[G0W0 from r²SCAN] Ga-Zn-O in the amorphous phase, cation composition Ga:Zn = 1:5 (remark: a learned potential made the glass; larger cells give narrower gaps): calculated band gap with tail states = 3.00 eV
[DD-PBE0 on r²SCAN+rVV10 cells] amorphous phase of Hf₂Si₂O₅N₂ (remark: a learned potential made the glass): calculated HOMO-LUMO gap, band tails counted = 5.30 eV